DFT results

Within ωB97X-D3(BJ), gaseous Cu(OMe)⁺ (doublet, cation of: methoxocopper) is found to have an energy of zero-point vibrations of 1.049 eV, a lowest normal-mode frequency (harmonic) of 65 cm^-1 and a largest harmonic wavenumber of 3164 cm^-1.

the aqueous cleavage of the Si-C bond of SiF3-CH3 (a cluster model of a low-k organosilicate) by water (no further explicit waters, etchant at 1 mol/L, direct path with no adduct) was studied in r2SCAN-D4/SMD//B3LYP-D4 (remark: this method missed its lab check), where its free energy of the pre-reaction complex with respect to the isolated reactants at 25 °C equals 11.6 kJ/mol, its Gibbs energy of the transition state relative to the separated reactants (Si-O forms, Si-C breaks and H transfer, 25 °C) equals 179.0 kJ/mol and its free energy of the product complex with respect to the isolated reactants at 25 °C equals -66.0 kJ/mol.

*CH3CH2CH2 → *CH3CHCH2 + *H over W(110) was studied in RPBE//rev-vdW-DF2, where its activation energy from the adsorbed reactant equals 0.31 eV.

GaAs (F-43m) with Si replacing 3.7% of the As atoms (8.1×10²⁰ cm⁻³) (periodic neutral impurities, r2SCAN lattice of the undoped host, spin-orbit coupling neglected) was studied in HSE06 on r2SCAN geometries (remark: not checked against measurements), where its height of the L valley above the bottom of the conduction band in the pure host equals 0.405 eV and its doping-induced change in the conduction valley offset EL − Ec equals -0.028 eV.

Te-substituted rutile TiO2 (2 Te_Ti per 8-f.u. cell) (one quasirandom arrangement, vanishing stress tensor, sp. gr. Cm, ideal rutile crystal axes labeled so that a ≤ b) was studied in r2SCAN+rVV10 (remark: not checked against measurements; undoped rutile TiO2 comes out much too soft; includes local shifts around the defects), where its average polar shift of Ti in the a direction equals 0.018 Å, its average Ti polar off-centering along b equals 0.018 Å and its average polar displacement of Ti along c equals 0.115 Å.

The etch reaction ZnCl2(s) + 2 PMe3(g) → ZnCl2(PMe3)2(g) of ZnCl2 (bulk) (space group Pna21) was studied in RPBE//r2SCAN+rVV10 (remark: only r2SCAN+rVV10 has a lab check's verdict), where its overall energy of reaction per atom etched equals -0.80 eV.

Within DFT-PBEsol, the band of the umbrella of SiH3 bonded to Ge (one mode per cell) at the reacting site before the step SiH3* → SiH* + H2(g) (at two bonded surface atoms (Ge-SiH3 and Ge-H)) on (110)-oriented silicon with hydrogen surface termination outside the reaction site (cell area 1.3 nm²) (remark: not checked against measurements) is found to have an out-of-plane IR intensity per cell of 92 km/mol.

interstitial O at the asymmetric 61.9° grain boundary (1 -5 5)/(-7 -1 1) (Σ17) in bcc Mo (site ranked 19 of 60 from the most stable by a learned potential, 0.71 solute atoms per nm²) was studied in r2SCAN + Landauer transport (remark: this method missed its lab check on pure metals' clean boundaries), where its ΔγGB (specific resistance change from the clean GB) equals -0.027 fΩ m², its AR equals 0.925 fΩ m², its mean electron reflection probability for incidence from the (1 -5 5) grain equals 51.3 %, its mean electron reflection probability for incidence from the (-7 -1 1) grain equals 54.0 % and its ballistic Landauer conductance per unit area equals 0.5691 ×10¹⁵ S/m².

The band of the Ge-O stretch of O bonded to Ge and Hf (mixed with the Hf-O stretch of O bonded to Ge and Hf; one mode per cell) at the reacting site after the step O-H* + HfCl4 → O-HfCl3* + HCl on Ge(100)-(2×1) surface made up of H–Ge–Ge–OH dimers with all OH groups on one side of the row (cell area 1.3 nm²) was studied in r2SCAN+rVV10 (remark: the product may have lower forms), where its mean bond distance of the stretching bonds equals 1.804 Å, its axial component of the bond's Cartesian interatomic force constant equals 16.2 eV/Å² and its assigned motion's contribution to the vibrational band equals 41 %.

Within optB88-vdW//rev-vdW-DF2, the reaction BO* → B* + O* on Al/Co-terminated CoAl(110) (remark: the same calculation in rev-vdW-DF2 missed its lab check) is found to have an activation energy from the adsorbed reactant of 1.45 eV.

Within rev-vdW-DF2//r2SCAN+rVV10, the reaction AlCl3(g) → AlCl2* + Cl* (dissociative adsorption; AlCl2 goes to the N atom and Cl to the Ga atom) at two bonded surface atoms (bare Ga and bare N) on GaN(11-20) (clean surface) (1.14 nm² supercell) (remark: not checked against measurements) is found to have an adsorption energy E_ads of the reactant (negative = exothermic) of -3.11 eV and a reaction energy relative to the separated reactants of -1.75 eV.

Cu(111) with a top layer of composition Cu0.75Ir0.25 was studied in RPBE (remark: the added element's arrangement is assumed), where its WF equals 4.9 eV.

Within DFT-r2SCAN, an O atom (neighbours In at 2.11 Å (which has 6 O), In at 2.12 Å (4 O), Zn at 2.13 Å (4 O), In at 2.28 Å (3 O); 3.35 Å from the defect) at an O vacancy (charge 0; the missing O was bonded to 3 In; nearest metals In at 1.3 Å, In at 1.9 Å, In at 2.5 Å, In at 3.6 Å and In at 3.6 Å) in amorphous 10:1:1 indium-gallium-zinc oxide (remark: such values missed their lab check; a learned potential made the glass; includes a lasting rearrangement of the glass; the sign means little, as η is near 1) is found to have a C_Q (e²qQ/h) of ¹⁷O of -2.41 MHz and an asymmetry parameter of the nuclear quadrupole interaction of 0.98.

an isolated pair of neutral Cu and Re atoms (lowest electronic state found, relative to the separate atoms) was studied in scalar-relativistic LDA (remark: not checked against measurements; lacks spin-orbit coupling, which matters here), where its interaction energy at a separation of 1.6 Å equals 6.590 eV, its interaction energy at a separation of 1.8 Å equals 0.942 eV, its interaction energy at a separation of 2 Å equals -1.319 eV and its interaction energy at a separation of 2.2 Å equals -2.036 eV.

interstitial O in amorphous Ga-Zn-O with an Ga/Zn atomic ratio of 2/1 (at a site where it rests at charge 0 as a peroxide ion, with O bonded to Ga at 1.92 Å, Zn at 1.96 Å, and O bonded to Ga at 1.87 Å) was studied in DD-PBE0 (remark: a learned potential made the glass; not checked against measurements, and a related check on crystals missed; a single hole may be bound too weakly; one site in one model; a lower form of another sort isn't counted), where its effective two-electron correlation energy (U_eff) equals -0.56 eV.

Within scalar-relativistic r2SCAN, an isolated pair of neutral Nb and Pt atoms (lowest electronic state found, head-on collision, by centre-of-mass energy) (remark: not checked against measurements) is found to have a turning-point distance for a collision energy of 300 eV of 0.956 Å, a turning-point distance for a collision energy of 1000 eV of 0.724 Å and a turning-point distance for a collision energy of 3000 eV of 0.530 Å.